Simulation summary

Calculations on PdCoO₂ delafossite ((101̄0)-plane biaxial strain: +1.6%) with PET-OMat-S (machine-learned potential) yield a lowest zone-centre optic mode frequency (negative when imaginary) of 152.4 cm-1.

Calculations on intermetallic WNiGa (P6̄2m, No. 189) with HSE06 yield an average DOS within approximately ±0.2 eV of the Fermi level of 0.666 states/eV per atom.

With HSE06, we obtain for Al₃GaC₂O₂ (Fmm2, No. 42) (uniaxial strain ∥ [010]: +1.6%) a computed band gap E_g of 2.0 eV.

With PBEsol+U, we obtain for CsRbK2ZnP2 (R3m) a V/N of 36 Å³/atom.